one Sr atom on free-standing graphene with a single C vacancy, where it lands | r2SCAN+rVV10 | atoms-in-molecules (AIM) charge on Sr: 1.47 e | Hirshfeld atomic spin moment, Sr: 0.00 μB | total spin moment of the cell: 0 μB | nearest-neighbour Sr–C distance: 2.44 Å
an extra Sr atom in amorphous Si3N4, charge 0, mean over cells | r2SCAN meta-GGA (remark: a learned potential made the glass) | QTAIM charge of Sr at the transition state of migration: 1.47 e | N↑ − N↓ at the saddle point of migration: 0 μB | distance from Sr to its nearest atom at the transition state of migration: 2.21 Å | strain energy of the glass at the transition state of migration: 8.11 eV